La$_8$AgAuAl$_2$ (#139) | AM05 | D(E) averaged from about 0.4 eV below to about 0.4 eV above E$_F$: 1.075 states/eV per atom
YCo2Ni2Sn (Cmmm) | DFT-PBEsol | enthalpy of formation: -0.25 eV atom⁻¹
ZnAl$_2$SnBi$_4$ (#121) | PET-OMAD-S (machine-learned potential) | Voigt–Reuss–Hill shear modulus: 17.79 GPa | VRH-averaged elastic modulus E: 46.37 GPa | single-crystal elastic constant C11: 53.87 GPa | single-crystal elastic constant C12: 31.60 GPa | single-crystal elastic constant C13: 31.82 GPa | single-crystal elastic constant C33: 55.18 GPa
RbK4AuSb2 (R-3m) | PBEsol+D3 | orientationally averaged effective hole mass (harmonic average): 0.697 m_0
SrCaI$_4$ (#10), (100)-plane biaxial strain: +2%, cell clamped out of plane | rVV10 | lowest ω$_{opt}$(Γ) (< 0 if imaginary): 35.27 cm-1
Y4Te5Se3 (Fmm2) | PET-MAD-S 1.6 (machine-learned potential) | atomic volume: 26.8 Å^3/atom
NaHf$_2$N$_3$ (#164), -0.5% (0001) biaxial strain | hybrid DFT (HSE06) | theoretical minimum direct band gap: 3.761 eV | E$_{strain}$: 0.995 meV per atom | half-trace of the in-plane stress tensor (compression negative): -2.550 GPa
Ba$_2$Sr$_2$Pd (#123) | DFT-PBEsol | atomic volume: 45.8 Å^3/atom